Simulation summary

We ran r2SCAN on monoclinic CdMnS₂ [Cm] and found that its E_f is -0.95 eV atom⁻¹.
We ran PBE on Si3Sn [P-4m2] (-1.6% biaxial strain in the (001) plane) and found that its (001) out-of-plane strain is 1.253 %.
We ran r2SCAN+D3(BJ) on CsCl-type LaTe and found that its electronic density of states near the Fermi level (within about 0.2 eV) is 0.988 states/eV per atom and its average vF is 3.871 10⁵ m/s.
We ran SevenNet-0 (machine-learned potential) on tetragonal In₄GaAs₂Bi₃ [I-4m2] (with the lattice vectors of In₄GaAs₂Sb₃) (remark: without LO-TO splitting) and found that its highest-frequency Γ mode without LO–TO splitting is 206 1/cm.
We ran r2SCAN on Sc4Mn7Al [P-3m1] (-3% uniaxial strain along [11-20]) and found that its electronic density of states near the Fermi level (within about 0.4 eV) is 1.007 states/eV per atom, its strain energy per atom is 6.111 meV atom⁻¹ and its uniaxial normal stress (compression negative) is -4.533 GPa.
When GeBi3GaTe7 [P3m1] is calculated with r2SCAN (remark: doubtful: it includes the strain energy of another functional's geometry), the E_f is -0.18 eV atom⁻¹.
When monoclinic Al₂B₃N₄P [Cm] is calculated with rev-vdW-DF2, the reciprocal of the direction-averaged inverse hole effective mass is 0.406 m_e.
When orthorhombic W₂S₃Te [Imm2] is calculated with LDA, the atomic volume is 19.2 Å^3/atom.
When rock-salt TiN is calculated with revPBE, the electronic density of states near the Fermi level (within about 0.2 eV) is 0.407 states/eV per atom and the average vF is 7.267 10⁵ m/s.
We ran PBE on rhombohedral InCu₃O₂ [R-3m] (at 7.5 gigapascals) and found that its atomic volume is 14.9 Å^3/atom.
When Cd4HfSnO8 [P2/m] is calculated with r2SCAN, the a-axis length is 5.571 Å, the lattice constant b is 3.208 Å, the unit-cell edge length c is 10.09 Å, the crystal density is 8.059 g cm⁻³, the avg. NN distance rNN is 2.133 Å and the conventional unit-cell parameter β is 90.90 degrees.
When hexagonal ScMn₆Ge₆ [P6/mmm] (+1% axial strain in the [1-100] direction) is calculated with PET-OMat-S (machine-learned potential), the strain energy per atom is 1.012 meV atom⁻¹ and the uniaxial normal stress (compression negative) is 2.303 GPa.